Computed values

RPA@PBEsol//r2SCAN+rVV10 predicts that CO precursor or reactant on an unpassivated monoclinic HfO2(-111) surface (coverage 0.76 per nm², intact) (remark: not checked against measurements) has an electronic adsorption energy ΔE_ads, exothermic negative of -0.41 eV.
rev-vdW-DF2 on r2SCAN+rVV10 geometries gives one CH4 molecule in amorphous SiO2 (densified) (remark: not checked against measurements; the glass is a bond-switching model) an energy barrier for permeation from the gas phase to the highest saddle point on the most favourable path through the glass, median across 5 simulation cells of 2.75 eV and a migration barrier from the lowest-energy site to the highest saddle point on the most favorable path through the glass, median across 5 simulation cells of 2.68 eV.
LAK on r2SCAN geometries predicts that an O atom (bonded to 1 In, 1 Ga and 2 Zn; 3.05 Å from the defect) at interstitial H (charge +1; as a hydroxyl; nearest metals Ga at 2.5 Å, In at 2.7 Å, In at 2.7 Å, In at 2.8 Å and Zn at 3.1 Å) in InGaZnO4 (amorphous, low density, 5.53 g/cm³) (remark: such values missed their lab check; a learned potential made the glass) has a C_Q (e²qQ/h) of ¹⁷O of -2.54 MHz.
RPBE predicts that a single Cu adatom on one layer of pseudomorphic Al on Ru(0001) (remark: not checked against measurements; the added element's arrangement is assumed) has a minimum activation energy for surface diffusion by hopping of 0.086 eV.
r2SCAN+rVV10 predicts that Au_4/Si(100)-p(2×2), clean, asymmetric dimers (lowest flat-lying form) has a minimum intra-cluster Au-Au bond length of 2.73 Å, a shortest interatomic distance to Si in the surface of 2.33 Å, a total Hirshfeld spin moment of the cluster of 0.2 μ_B and an adhesion energy relative to the free cluster frozen in its supported geometry (positive = bound) of 9.49 eV.
HISS predicts that a peroxide O-O dimer (self-trapped holes, defect charge +2) in amorphous In-Zn-O (1:5 In:Zn) (Fermi level at the conduction band minimum, against the perfect film) (remark: a learned potential made the glass; not checked against measurements, and a related check on crystals missed) has a standard deviation over sites at the top of the valence band of the formation energy (charge +2) of 0.43 eV.
harmonic transition-state theory on rev-vdW-DF2 predicts that the reaction Mo(OH)Cl4* → MoOCl4* + H* on Mo(111) (remark: this method missed its lab check on barriers; only an estimate, as no saddle converged; a reactant or product has no intact minimum; further bonds break past the saddle) has a log10 of the forward rate constant in s⁻¹ at 200 °C of 0.6, a log10 of the forward rate constant in s⁻¹ at 300 °C of 2.7 and a log10 of the forward rate constant in s⁻¹ at 400 °C of 4.2.
HSE06 gives wurtzite AlN alloyed with Li and Hf at 2.08% and 4.17% of the cation sites, respectively (stress-free, one quasi-random Al45Hf2LiN48 cell) (remark: this method missed its lab check) a computed energy gap (counting any defect levels) of 4.63 eV.
rev-vdW-DF2 predicts that the reaction NiCp2* → Ni(Cp)* + (Cp)* on Si-terminated NiSi2(111) (remark: DFT didn't follow the whole path) has a Ni-C bond length in the transition state (breaking bond) of 2.12 Å, a transition-state imaginary-mode wavenumber with immobile slab atoms, sign dropped of 26 cm⁻¹, a Bader charge on the adsorbate in the transition state (net) of -0.53 e and a ΔE_ZPE‡ for the forward reaction of -0.04 eV.